DFT results

Formula; Symmetry; Case; Functional; Electron work function [eV]
(100)-oriented ScIrGa surface; Pnma, No. 62; 9.5 Å film; optB86b-vdW; 3.40